DFT results

Crystal	System	Theory	Remark	E(-2/-3) − E_V, with E_V of amorphous GeO2 [eV]	Thermodynamic transition level (-2/-3), energy below the conduction band minimum of amorphous GeO2 [eV]
Ge vacancy defect near the (001) Ge/GeO2 interface	d = 5.1 Å into Ge from interface 1, 4 bonded Ge neighbours	HSE06	one site in one model; one charge is only metastable; not converged with the cell's size; this method missed its lab check	4.32	0.86